Simulation summary

Q: What does ωB97X-D3(BJ) give for gaseous MnCp(CO)(OH2)⁻ (quartet, in loosely held pieces, anion of: aqua(carbonyl)(cyclopentadienyl)manganese)?
A: The Hirshfeld charge on Mn is 0.06 e and the Hirshfeld spin on Mn is 3.52.

Task: estimate the ωB97X-D3(BJ) result for gaseous MnCp(C2Me2)(CO) (name: (2-butyne)(carbonyl)(cyclopentadienyl)manganese) (remark: a ground state's spin is unsure).
Answer: Hirshfeld charge on Mn 0.13 e, cyclopentadienyl Hirshfeld charge q(Cp) -0.02 e, Hirshfeld charge on the 2-butyne ligand -0.01 e, sum of Hirshfeld atomic charges over the CO ligand -0.10 e, Hirshfeld spin on Mn 2.09 and Hirshfeld spin density on the cyclopentadienyl ligand 0.07